Cu2ZnTiS2Se2 (Fmm2); PET-MAD-S 1.6 (machine-learned potential); lowest optical phonon at the zone centre (negative if imaginary): 67.98 cm⁻¹
Ni-Ir-Cu compound Ni4IrCu2 (C2/m); HSE06 hybrid DFT; lowest optical phonon at the zone centre (negative if imaginary): 106.4 cm⁻¹
Pt-Co-Pd compound Pt2Co4Pd (R3m); EAM (force field); lowest optical phonon at the zone centre (negative if imaginary): 44.20 cm⁻¹
Tl3AsO4 (P-43n); SevenNet-0 (machine-learned potential); lowest optical phonon at the zone centre (negative if imaginary): -48.75 cm⁻¹
Gd-Pd-Al compound GdPdAl (Pnma); GGA-PBEsol; lowest optical phonon at the zone centre (negative if imaginary): 59.48 cm⁻¹
Pd-Cu-Sn compound Pd2CuSn (P4/mmm), at 2 GPa; GGA-PBEsol; lowest optical phonon at the zone centre (negative if imaginary): 104.6 cm⁻¹
Fe-Pd-Mn compound Fe2PdMn6 (C2/m); SevenNet-0 (machine-learned potential) (remark: not the ground state); lowest optical phonon at the zone centre (negative if imaginary): 72.69 cm⁻¹
Co5Ni3Cu2 (Amm2); EAM (force field); lowest optical phonon at the zone centre (negative if imaginary): 74.94 cm⁻¹
vanadium iron gallium carbide (VFeGaC) (P-3m1); GGA-PBEsol; lowest optical phonon at the zone centre (negative if imaginary): 95.81 cm⁻¹
La-Co-Al compound LaCoAl4 (Cmcm); SevenNet-l3i5 (machine-learned potential); lowest optical phonon at the zone centre (negative if imaginary): 69.03 cm⁻¹
Cs2AgCuTe2 (P-6m2); r2SCAN meta-GGA; lowest optical phonon at the zone centre (negative if imaginary): 38.86 cm⁻¹
Mg-Y-Ni-Sn compound MgY2Ni4Sn3 (P-4m2); PET-OMat-S (machine-learned potential); lowest optical phonon at the zone centre (negative if imaginary): -38.78 cm⁻¹